{"compound": "Fe5CoB6", "space_group": "Amm2", "system": "+2.4% biaxial strain in the (100) plane", "method": "PBE", "maximum first-shell bond length around iron [Å]": 2.201, "out-of-plane strain normal to (100) [%]": -2.197}
{"compound": "Li4InVO6", "space_group": "Cm", "method": "LAK", "remark": "doubtful: it includes the strain energy of another functional's geometry", "E_form [eV per atom]": -2.31}